Computed values

| Formula | Space group | Theory | Average bond length from Co to its 11 closest atoms [angstrom] | Average bond length from Ni to its 11 closest atoms [angstrom] |
|---|---|---|---|---|
| Co₂NiTi₃ | C2/c, #15 | r2SCAN | 2.642 | 2.621 |